r2SCAN predicts that tetragonal Ag2Ti (space group P4/nmm, #129) has a net magnetic moment μ of 0.00 μB/atom.